DFT results

We ran a collision-limit estimate on ωB97M-V//PBE0-D3(BJ) on the gas-phase reaction Zn(SiMe3)2 → Zn(SiMe3) + SiMe3 (remark: not checked against measurements) and found that its log10 of an upper bound on the high-pressure rate constant in s⁻¹ at 200 °C is -10.3, its log10 of an upper bound on the high-pressure rate constant in s⁻¹ at 300 °C is -5.2 and its log10 of an upper bound on the high-pressure rate constant in s⁻¹ at 400 °C is -1.6.

When Al(iPr-amd)I adsorbed on Al/Ni-terminated NiAl(110) (iPr-amd: N,N'-diisopropylacetamidinate) is calculated with rev-vdW-DF2 (remark: a bond is so stretched that an adsorbate may be little more than its pieces; some starts fell apart, so it may be short-lived), the minimum bond length from adsorbed-species aluminum to surface nickel is 2.30 Å, the shortest Al(adsorbate)–Al(surface) bond length is 2.91 Å, the minimum bond length from adsorbed-species iodine to surface nickel is 2.70 Å, the minimum bond length from adsorbed-species iodine to surface aluminum is 2.97 Å, the aluminum–carbon bond length in the adsorbate is 2.35 Å and the max. C-C bond length (adsorbate) is 1.53 Å.

We ran r2SCAN+rVV10 on polar orthorhombic (Pca21) HfO2 with N on 6.25% of the anion sites and compensating vacancies on 3.12% of the O sites (stress-free, Hf32O58N4 cell) (remark: not checked against measurements) and found that its lattice constant a is 5.193 Å, its b-axis lattice constant is 5.042 Å and its unit-cell dimension along the c axis is 5.061 Å.

When gaseous CoOCl⁺ (quartet, cation of: chlorooxocobalt) is calculated with ωB97X-D3(BJ) (remark: a ground state's spin is unsure), the mode 1 harmonic frequency (3 modes sorted low to high) is 182 cm⁻¹, the mode 2 harmonic frequency (3 modes sorted low to high) is 467 cm⁻¹ and the mode 3 harmonic frequency (3 modes sorted low to high) is 926 cm⁻¹.

When a surface Si atom (bonded to 3 N, and to C of the adsorbate; 0.2 Å below the adsorbate-free surface's top heavy atom; one of 2 alike) beside reacted AlMe2Cl (split into Al (on N), 2 × CH3 (on Si) and Cl (on Si)) on bare β-Si3N4(0001) (coverage 0.67 per nm²) is calculated with r2SCAN on r2SCAN+rVV10 geometries (remark: the surface is metastable, as it has a lower form; other products may be lower), the ground-state Bader charge of Si is 2.98 e and the Si Bader charge (core-hole state, incl. hole charge) is 2.59 e.

When CH3Cl on Si-terminated TiSi(210) (b < c < a setting) is calculated with RPBE//rev-vdW-DF2 (remark: the same calculation in rev-vdW-DF2 missed its lab check), the energy of adsorption (negative = exothermic) is -0.16 eV and the formation energy taking CH4(g), HCl(g) and H2(g) as reference states is 0.78 eV.

We ran HSE06 on r2SCAN geometries on a Ga atom (bonded to 4 O; 2.55 Å from the defect) at interstitial H (charge +1; as a hydroxyl; nearest metals Ga at 2.3 Å, Ga at 2.4 Å, Ga at 2.5 Å, In at 3.1 Å and In at 3.2 Å) in a-InGaO (In:Ga = 1:5) (remark: such values missed their lab check; a learned potential made the glass) and found that its quadrupole interaction constant C_Q of the ⁷¹Ga nucleus is -14.1 MHz.

When one Pt atom on free-standing pristine monolayer 1H-MoTe2 is calculated with r2SCAN+rVV10 (remark: not checked against measurements; a trap on the path costs more to leave), the trans-sheet penetration energy barrier measured from the as-landed position is 0.93 eV.

We ran LC-ωPBE-D3(BJ)/SMD//B3LYP-D4 on the aqueous oxidation of the Ge-Si bond of GeH-Si at a corner of a ten-atom cage cut from silicon and capped with H, as on a (111) face, with Si elsewhere (a cluster model of SiGe) by peracetic acid (3 further explicit waters, etchant at 1 mol/L, multistep oxidation) (remark: this method missed its lab check; ωB97M-V's barriers for Ge and SiGe are far above those from measured etch rates) and found that its activation free energy at 25 °C (largest rise from the reactants or any earlier minimum) is 137.4 kJ mol⁻¹ and its per-bond log10 TST rate (rate in s⁻¹) for 1 M etchant at T = 25 °C is -11.3.

We ran ωB97X-D3(BJ) on gaseous GeCl2(SMe2)⁺ (doublet, cation of: dichloro(dimethyl sulfide)germanium) and found that its minimum Ge–Cl distance between central atom and ligand is 2.106 Å, its longest Ge(center)–Cl(ligand) distance is 2.116 Å, its d(Ge–S) is 2.346 Å, its chlorine–germanium–chlorine angle is 112 deg, its smallest angle between Ge–Cl and Ge–S bonds at the same Ge atom is 101 deg and its largest Cl–Ge–S bond angle is 104 deg.

When Sr_Al substitutional defect at the 180° DW on (10-10) in wz-AlN (IDB* zigzag inversion boundary, net charge -1 on the defect, defect density on the wall 1 per 93 Å², wall moving as a whole flat front) is calculated with LDA on r2SCAN+rVV10 geometries (remark: not checked against measurements; uncorrected for its images' field, which can attract the wall), the energy barrier for the DW to step through the point defect, easy direction of motion is 3.300 eV, the Ea for the wall step through the defect, harder direction is 3.583 eV, the Ea for domain-wall motion past the defect (overall, easy direction) is 3.501 eV and the maximum cumulative energy rise as the domain wall passes the defect, harder direction is 3.583 eV.

When oxygen-site tellurium (Te_O) in monoclinic O2Zr (#14) (3-fold Zr-coordinated O site, mean distance 2.09 Å, total magnetic moment 0 μB for q = +2 and 1 μB for q = +1, metastable configuration for q = +1) is calculated with DD-r2SCAN + one-dimensional multiphonon theory with HSE06 coupling (remark: it has rearranged away from the named sites; one charge is never the lowest (negative U); from an extrapolated curve; near or past the s-wave limit, so it only shows fast capture; depends on where the coupling is taken; such values missed their lab check badly, and real capture can be far faster), the direct multiphonon electron capture cross-section at 300 K, charge state +2 is 1.8e-14 cm².

We ran PBEsol ΔSCF on r2SCAN+rVV10 geometries on an N atom (in C6H18N3Sn; bonded to 2 C and Sn, and to Ti of the surface; one of 2 alike) of reacted Sn(NMe2)4 (split into C6H18N3Sn (on Ti) and C2H6N (on Ti)) on bare TiN(100) (coverage 0.86 per nm²) (remark: not checked against measurements; other products may be lower; the hole is probably overscreened in this small cell) and found that its N 1s BE shift vs. N bonded to 2 C and Sn in Sn(NMe2)4(g) (WF of adsorbate-free surface added) is -1.76 eV.

When an adlayer of atomic F on Si-terminated hexagonal MoSi2(10-11) (1.07 nm² cell) is calculated with optB88-vdW//rev-vdW-DF2 (remark: not checked against measurements; the surface itself rearranges; lies above a mixture of thinner and denser layers in rev-vdW-DF2), the E_form per adsorbate (mean, 5.6 nm⁻², F2(g) reference) is -4.01 eV.

When the recoil ejection of Si from the surface of bare p(2×2)-reconstructed Si0.5Ge0.5(100) surface with buckled dimers (kick 50° from the outward normal at a random open azimuth to the Si atom, which has 3 Si-Ge bonds to the surface and lies 0.88 Å below the highest atom, 1.22 nm² cell at 0 K) is calculated with r2SCAN molecular dynamics (remark: not checked against measurements), the outward E_kin of Si after escape (estimate for 7.029 eV recoil) is 0.09 eV, the outward E_kin of Si after escape (estimate for 7.416 eV recoil) is 0.35 eV, the outward E_kin of Si after escape (estimate for 8.046 eV recoil) is 0.74 eV and the outward E_kin of Si after escape (estimate for 13.41 eV recoil) is 3.60 eV.

When gaseous hmds (name: bis(trimethylsilyl)aminyl radical) is calculated with PBE0-D3(BJ)//ωB97X-D3(BJ) (remark: not checked against measurements), the vertical ionization energy is 8.32 eV, the IE_ad (rearranged cation structure) is 5.62 eV, the vertical first electron affinity is 1.85 eV and the anion vertical detachment energy is 2.90 eV.